1. Ge3Rh4Sr2Zn in P-4m2, No. 115: r2SCAN electrons per atom (filled shells, Ge 4p) 3.0, band centre from the Fermi level (filled shells, Ge 4p) -3.44 eV
2. MnNbTe2 in Cmce, No. 64: r2SCAN+rVV10 states at the Fermi level 0.25 per eV per atom
3. cubic perovskite Cl3CsMn: r2SCAN+U+rVV10 formation energy -1.98 eV/atom; vs expt.: Cl3CsMn (Cl3CsMn-I, rhombohedral, R-3m): formation enthalpy -228.8 kcal/mol (298 K, solution calorimetry)
4. C12H14AgN7O3 in C2/c, No. 15: r2SCAN+rVV10 formation energy -0.06 eV/atom